First-principles data

harmonic transition-state theory on RPBE//rev-vdW-DF2 gives H loss from adsorbed N2H4 to give NH2NH* and H* on Mo(110) after preadsorption of 2.3 C5H5 per nm² (A = 1.75 nm²) (remark: the barrier may be too high, as the path starts above the reactants' lowest state; any barrier to entering the layer is left out) a log10 of the reaction probability per collision from the gas (300 °C, if the layer doesn't block it) of -8.6. harmonic transition-state theory on RPBE//rev-vdW-DF2 predicts that CH3CH2OH* dissociation to CH2CH2OH* and H* on the Ru(0001) surface with 1.9 preadsorbed EtCp ligands per nm² (A = 1.59 nm²) (remark: any barrier to entering the layer is left out) has a log10 of the reaction probability per collision from the gas (300 °C, if the layer doesn't block it) of -21.2.